DFT results

At the r²SCAN+rVV10 level, Ca7Zn4Ga4 in P-43m shows a mass density of 3.72 g/cm^3, an E_compound − E_competing phases of 84 meV atom⁻¹, an atomisation energy per atom of 2.63 eV atom⁻¹ and a density of states at the Fermi level of 0.17 per eV per atom. According to DFT (PBEsol), HfW3N in P4/nmm has a mean linear thermal expansion coefficient at 300 K (full QHA, PBEsol) of 5.2 ppm/°C, a proportion of the expansion from γ > 0 modes offset by γ < 0 modes at 300 K in PBEsol of 0.0 % and a magnitude of the PBEsol mean coefficient of linear thermal expansion αL at 300 K of 5.1 ppm/°C. At the r2SCAN meta-GGA level, V2ReSi6 in C222 shows an E_f of -0.42 eV atom⁻¹. At the DD-RSH-CAM with spin-orbit coupling level, In(SH)S in Pmn21 shows a calculated Eg^dir − Eg (DD-RSH-CAM) of 0.06 eV. At the r2SCAN meta-GGA level, Sr2(BO3)(IO3) in Pm shows a mass density of 4.59 g/cm^3 and an atomisation energy per atom of 4.95 eV atom⁻¹. At the r2SCAN meta-GGA level, Cs2LiF3 in Cmcm (remark: without LO-TO splitting) shows a highest-frequency Γ mode without LO–TO splitting of 566 cm⁻¹. At the HSE06 hybrid DFT level, BiOI in C2/m shows a calculated energy gap of 2.20 eV. As measured, BiOI (P4/nmm) has a band gap of 1.89 eV. According to r2SCAN meta-GGA, CaZnAl in Pnma has a solar-weighted absorptance of a planar surface of 39 %, a localised surface plasmon Q factor (−ε1/ε2) for 300 nm light of 0.87, an optical reflectivity at a wavelength of 300 nm of 58 % and a visible light transmittance of a film 10 nm thick of 20 %. According to HSE06 hybrid DFT, LiScIn2Cl6 in Fm-3m has a calculated energy gap of 4.19 eV. According to r2SCAN meta-GGA, Pd5HgSb in P4/mmm has an E_f of -0.32 eV atom⁻¹. At the HSE06 hybrid DFT level, Sb8O11 in Imm2 shows a calculated lowest direct bandgap of 2.67 eV. At the a learned potential, quasi-harmonic to first order, on a structure that the potential relaxed and DFT didn't level, Cu2P in Fm-3m shows a direction-averaged linear CTE at 300 K (MLIP) of 15.4 ppm/°C, a mean linear thermal expansion coefficient from 300 to 1000 K predicted by a machine-learning potential of 16.3 ppm/°C, a thermodynamic Grüneisen parameter at 300 K computed with a machine-learned interatomic potential of 2.03, a thermal pressure coefficient αK_T at 300 K (MLIP) of 5.70 MPa/K, an a-axis CTE at 300 K (MLIP) of 15.4 ppm/°C and a linear thermal expansion coefficient along the b axis at 300 K from a machine-learned potential of 15.4 ppm/°C. According to HSE06 hybrid DFT, LiHgAs2O6 in R-3 has a calculated lowest direct bandgap of 3.93 eV. At the r2SCAN meta-GGA level, Rb3TaO4 in Cm shows a mass density of 4.31 g/cm^3 and an E_compound − E_competing phases of 46 meV atom⁻¹. According to r²SCAN+rVV10, aluminum vanadate in Pc has an E_f of -2.83 eV atom⁻¹. According to r2SCAN meta-GGA, TlLaTeO6 in P312 has a mass density of 7.02 g/cm^3, an E_compound − E_competing phases of 26 meV atom⁻¹ and an atomisation energy per atom of 4.63 eV atom⁻¹.